DFT results

amorphous oxide of In and Zn in the atomic ratio 1:5, Zn atom (bonded to 4 O; 3.41 Å from the defect) at an O vacancy (charge +2; the missing O was bonded to 1 In and 3 Zn; nearest metals Zn at 2.4 Å, Zn at 2.5 Å, Zn at 2.7 Å, Zn at 3.1 Å and In at 3.1 Å) | DFT-r2SCAN (remark: not checked against measurements; a learned potential made the glass; includes a lasting rearrangement of the glass; without the cell's charged background, about 0.2 eV higher per unit of positive charge; with the core hole its sign may differ) | initial-state Zn 1s core-level binding energy shift relative to the Zn average in the defect-free film 0.10 eV | initial-state Zn 1s core-level binding energy shift relative to the same atom in the defect-free structure -0.03 eV